First-principles data

hybrid DFT (HSE06) gives a Pd dopant on an In site in cubic In2O3 (charge 0, spin 1/2, on the In site with 6 O at a mean 2.18 Å, about Ci symmetry, nucleus: In with 6 O at 2.14 to 2.24 Å, 3.35 Å from the atom with the most spin, mean of 2 alike, the higher in axial coupling's size of 2 such) (remark: the sign means little, as η is near 1) an e²Qq/h of ¹¹⁵In of -74.7 MHz and an asymmetry parameter of the electric-field-gradient (EFG) tensor of 0.95.